rhombohedral Hf2BSe [R3m] by MACE-MPA-0 (machine-learned potential) (remark: without LO-TO splitting) → top zone-centre optical mode 456 cm^-1